Within TASK on r2SCAN geometries, rutile GeO₂ (P42/mnm) containing 1.5×10²¹ cm⁻³ substitutional Cl on O sites (2.08% site fraction) (periodic charge-neutral doping, pristine r2SCAN lattice constants, SOC not included) (remark: not checked against measurements) is found to have a penetration of the Fermi level into the conduction band of the impurity-free host with as many electrons in a uniform positive background of 1.218 eV.